{"formula": "rhombohedral ordered CuIn₀.₅Ga₀.₅O₂", "sg": "R-3m, #166", "xc": "DFT-HSE06", "formation energy from the elements [eV per atom]": -1.27}
{"formula": "rhombohedral TaTiNbW₄Cr", "sg": "R-3m, #166", "case": "R-3m order with 100% unlike pairs", "xc": "r2SCAN+rVV10", "formation energy from the elements [eV per atom]": 0.06}
{"formula": "cubic SrP", "sg": "Fm-3m, #225", "xc": "MS-PBEl", "remark": "doubtful: it includes the strain energy of another functional's geometry", "formation energy from the elements [eV per atom]": -0.64}
{"formula": "Pb2SnBeTe4", "sg": "C2/m", "xc": "DFT-r2SCAN", "remark": "doubtful: it includes the strain energy of another functional's geometry", "formation energy from the elements [eV per atom]": -0.21}
{"formula": "rhombohedral Sc₄Ag₂PdAl", "sg": "R-3m, #166", "xc": "DFT-r2SCAN", "formation energy from the elements [eV per atom]": -0.50}
{"formula": "CuPo", "sg": "F-43m", "xc": "r2SCAN+SOC", "formation energy from the elements [eV per atom]": 0.20}
{"formula": "tetragonal CdPb₄Se₅", "sg": "I4/mmm, #139", "xc": "DFT-r2SCAN", "formation energy from the elements [eV per atom]": -0.66}
{"formula": "tetragonal ZrRhAl₅", "sg": "P4/mmm, #123", "xc": "AM05", "formation energy from the elements [eV per atom]": -0.61}
{"formula": "hexagonal MoIrSi", "sg": "P-62m, #189", "xc": "RPA@r2SCAN", "formation energy from the elements [eV per atom]": -0.46}
{"formula": "tetragonal EuMg₂Au₂", "sg": "I4/mmm, #139", "xc": "DFT-r2SCAN", "formation energy from the elements [eV per atom]": -0.69}
{"formula": "tetragonal Ag₅Al₂", "sg": "I4/mmm, #139", "xc": "optB88-vdW", "formation energy from the elements [eV per atom]": -0.05}
{"formula": "Li8SnGeO8", "sg": "Amm2", "xc": "MACE-MPA-0 (machine-learned potential)", "formation energy from the elements [eV per atom]": -2.04}
{"formula": "monoclinic SnMoSe₄", "sg": "C2/m, #12", "xc": "PET-OMat-S (machine-learned potential)", "remark": "doubtful: it includes the strain energy of another functional's geometry", "formation energy from the elements [eV per atom]": -0.30}
{"formula": "YPtPdIn", "sg": "P63mc", "xc": "DFT-PBEsol", "formation energy from the elements [eV per atom]": -0.91}
{"formula": "tetragonal CrAu₂Ni", "sg": "I-4m2, #119", "xc": "SevenNet-l3i5 (machine-learned potential)", "formation energy from the elements [eV per atom]": 0.11}
{"formula": "orthorhombic PbHgTe₂", "sg": "Amm2, #38", "xc": "r2SCAN+rVV10", "formation energy from the elements [eV per atom]": -0.16}